First-principles data

O vacancy (V_O) near the interface in La-doped HfO₂ on SiO₂ on Si(001), 1.0 Å into the amorphous HfO2 from interface 2, the first interface of SiO2 with HfO2, total charge +1, reaction: H in the O vacancy → the vacancy + H on a nearby anion; HSE06 hybrid DFT (remark: one path at one site in one model; an end point may not be fully relaxed; may include a change elsewhere in the stack; the path dips below its start; not checked against measurements); activation barrier in the forward direction: 1.30 eV; reaction energy, ΔE: 0.64 eV
intact Al–O bond close to the Al₂O₃/In₀.₅Ga₀.₅As(001) interface with As termination, 1.0 Å into the amorphous Al2O3 from interface 1, the upper As-terminated (001) face of In0.5Ga0.5As against Al2O3, total charge 0, reaction: Al-O + HCl → Al-Cl + H-O; r2SCAN+rVV10 (remark: one path at one site in one model; the bonds that change differ from those named; an end point may not be fully relaxed; more than one step, with one saddle converged; the path dips below its start; not checked against measurements); activation barrier in the forward direction: 1.21 eV
near-interface Ge dangling bond with two Si and one Ge back-bonds at SiO₂ on strain-relaxed Si₀.₅Ge₀.₅(001), 0.5 Å into the Si0.5Ge0.5 from interface 2, total charge 0, reaction: Ge• + HCl → Ge-Cl + H; LC-ωPBE (remark: one path at one site in one model; a route with other bond changes is lower; the released atom ends up bonded, not free; not checked against measurements); activation barrier in the forward direction: 1.11 eV; E_a,rev: 1.69 eV
an O vacancy near the interface of HfO2 on Si(001), 1.1 Å into the amorphous HfO2 from interface 1, the upper (001) face of Si against HfO2, total charge 0, reaction: the O vacancy + H2 → 2 H on its cations; r2SCAN meta-GGA (remark: one path at one site in one model; the bonds that change differ from those named; more than one step, with one saddle converged; the reactants have a lower arrangement; not checked against measurements); activation barrier in the forward direction: 0.54 eV
vacant O site near the interface of SiO₂ on both polar faces of GaN, 6.1 Å into the amorphous SiO2 from interface 1, the Ga face, (0001), of GaN against SiO2, total charge 0, reaction: Si-Si + a free H atom → Si• + H-Si, or a bridge of H; HISS (remark: one path at one site in one model; the start is hardly a minimum; not checked against measurements); activation barrier in the forward direction: 0.02 eV; reaction energy, ΔE: -2.23 eV